The (001) surface of Zn2TiO4 [P4322] was studied in DFT (r2SCAN), where its VBM depth below vacuum equals 6.18 eV.